an O vacancy near the interface of amorphous Hf0.5Zr0.5O2 on amorphous SiO2, 2.7 Å into the amorphous Hf0.5Zr0.5O2 from interface 1, at a site bonded to 2 Hf + 1 Zr; HSE06 (remark: one site in one model; includes a wider rearrangement of the stack; not converged with the cell's size; a lower structure may be missing; this method missed its lab check); effective electron correlation energy, U_eff, of the defect in charge state +1: -0.41 eV
interstitial oxygen in amorphous indium gallium zinc oxide (In:Ga:Zn = 10:1:1), where, in charge state 0, a peroxide bond joins an O lying 2.23 and 2.25 Å from two In atoms to an O lying 1.97 Å from Zn and 2.26 and 2.41 Å from two In atoms; HISS (remark: a learned potential made the glass; not checked against measurements, and a related check on crystals missed; a single hole may be bound too weakly; one site in one model); effective Hubbard correlation energy U of the defect: -0.57 eV
interstitial O in amorphous In-Zn-O with an In/Zn atomic ratio of 1/3, at a site where it rests at charge 0 as a peroxide ion, with O bonded to Zn at 1.94 Å, In at 2.17 Å, and O bonded to Zn at 1.98 Å, In at 2.24 Å, In at 2.63 Å; r2SCAN (remark: a learned potential made the glass; not checked against measurements, and a related check on crystals missed; a single hole may be bound too weakly; one site in one model; includes a lasting rearrangement of the glass); effective Hubbard correlation energy U of the defect: -0.60 eV
interstitial H atom in the vicinity of the a-ZrO2/a-Al2O3 interface, 0.6 Å deep in the amorphous Al2O3 measured from interface #1, number of bonds: 1 to O for charge +1 e, 1 to Al and 1 to Zr for charge -1 e; TASK (remark: one site in one model; the H stays a proton, with its electrons on the stack's own atoms; the same calculation in HSE06 missed its lab check); effective electron correlation energy, U_eff, of the defect in charge state 0: -1.93 eV
interstitial O atom in the vicinity of the a-Al2O3/a-InGaZnO4 interface, 5.3 Å into the amorphous InGaZnO4 from interface 2, bonded to 1 Ga + 1 O + 1 Zn at charge +2, bonded to 1 Ga + 2 In at charge -2; TASK (remark: one site in one model; the defect moves or rebonds away from this site; its depth differs with its charge; the same calculation in HSE06 missed its lab check); effective electron correlation energy, U_eff, of the defect in charge state +1: 0.79 eV
near-interface O vacancy in a-Al2O3/β-Ga2O3(-201), 6.0 Å into the β-Ga2O3 from interface 2, at a site bonded to 4 Ga; r2SCAN (remark: one site in one model; the same calculation in HSE06 missed its lab check); effective electron correlation energy, U_eff, of the defect in charge state +1: -1.20 eV
one N atom replacing one O atom in amorphous In-Ga-Zn oxide (In:Ga:Zn atomic ratio 4:1:1), O site with d(O–Zn) = 2.02 Å and d(O–In) = 2.16, 2.16, 2.39 Å in the defect-free cell; HSE06 (relaxed in HSE06) (remark: a learned potential made the glass; not checked against measurements, and a related check on crystals missed; one site in one model); effective Hubbard correlation energy U of the defect: 0.16 eV
N_O defect in melt-quenched amorphous InGaZnO4 (quench rate: 3 K/ps), site mean; HSE06 (remark: a learned potential made the glass; not checked against measurements, and a related check on crystals missed; a single hole may be bound too weakly); effective Hubbard correlation energy U of the defect: -0.03 eV
interstitial C near the interface of SiO2 on 4H-SiC(1-100), 5.7 Å into the amorphous SiO2 from interface 1, bonded to 1 O + 1 Si at charge +2, bonded to 1 O + 2 Si at charge -2; HISS (remark: one site in one model; includes a wider rearrangement of the stack; the defect moves or rebonds away from this site; the same calculation in HSE06 missed its lab check); effective electron correlation energy, U_eff, of the defect in charge state -1: 1.00 eV
interstitial H near the interface of Si3N4 on the polar faces of GaN, 0.9 Å into the amorphous Si3N4 from interface 2, the N face, (000-1), of GaN against Si3N4, bonded to 1 N at charge +1, bonded to 1 Si at charge -1; TASK (remark: one site in one model; the same calculation in HSE06 missed its lab check); effective electron correlation energy, U_eff, of the defect in charge state 0: -3.83 eV
one N atom replacing one O atom in amorphous In-Ga-Zn oxide (In:Ga:Zn atomic ratio 5:1:6), site mean; HSE06 (relaxed in HSE06) (remark: a learned potential made the glass; not checked against measurements, and a related check on crystals missed); effective Hubbard correlation energy U of the defect: -0.04 eV
peroxide center from intrinsic hole trapping (q = +2) in amorphous indium-gallium-zinc oxide with a metal atom ratio of 2:3:1, on atoms within a few Å of an O site at the top of the valence band, originally bonded to Ga at 1.79 Å, In at 2.06 Å; HISS (remark: a learned potential made the glass; not checked against measurements, and a related check on crystals missed; a single hole may be bound too weakly; one site in one model; includes a lasting rearrangement of the glass); effective Hubbard correlation energy U of the defect: -1.06 eV
one N atom replacing one O atom in amorphous In-Ga-Zn oxide (In:Ga:Zn atomic ratio 1:1:4), O site with d(O–Ga) = 1.82 Å and d(O–Zn) = 1.89, 1.92 Å in the defect-free cell; HISS (remark: a learned potential made the glass; not checked against measurements, and a related check on crystals missed; a single hole may be bound too weakly; one site in one model); effective Hubbard correlation energy U of the defect: 2.39 eV
+2 charge state of the peroxide created when holes self-trap in amorphous In2O3, in the few-Å vicinity of a VBM O atom, initially threefold coordinated by In (2.06, 2.10, 2.12 Å); HSE06 (relaxed in HSE06) (remark: a learned potential made the glass; not checked against measurements, and a related check on crystals missed; one site in one model; includes a lasting rearrangement of the glass); effective Hubbard correlation energy U of the defect: 0.00 eV
an O vacancy near the interface of amorphous Al2O3 on amorphous InGa3Zn2O8, 3.0 Å into the amorphous Al2O3 from interface 1, at a site bonded to 3 Al; r2SCAN (remark: one site in one model; a nearby site is lower; a lower state of another sort isn't counted; a lower structure may be missing; the same calculation in HSE06 missed its lab check); effective electron correlation energy, U_eff, of the defect in charge state +1: -0.26 eV
V_O near the interface of m-HfO2 (001) over amorphous SiO2, within a-SiO2, 4.6 Å beyond interface 2, first shell of 2 Si; TASK (remark: one site in one model; not converged with the cell's size; the same calculation in HSE06 missed its lab check); effective electron correlation energy, U_eff, of the defect in charge state +1: -1.57 eV